Calculated properties

According to r²SCAN on r²SCAN+rVV10 geometries, a free-standing (101) film of 6 cation layers cut from tetragonal (P42/nmc) HfO2 (indexed on a 3.6 × 3.6 × 5.2 Å cell, with 2 H2O taken up on each face, doped with 1 Al for Hf and 1 interstitial H per 45 Å² cell, dopants in the middle layers) (remark: not checked against measurements; the doped film is only metastable) has a dissolution energy of aluminium from α-alumina and H2O, with monoclinic HfO2 as by-product of 0.783 eV per Al. At the r²SCAN on r²SCAN+rVV10 geometries level, a suspended 6-cation-layer-thick TiO2 membrane cut parallel to the (101) plane of anatase (I41/amd) (p(2×1), clean surfaces, 1 substitutional Al at Ti sites with 1 F at O sites per 39 Å² cell, dopants in the middle of the film) (remark: not checked against measurements) shows a solution energy (taking up corundum and HF and giving off rutile TiO2 and H2O) of -0.395 eV per Al and an absolute change in vacuum-level offset upon doping of 0.10 eV.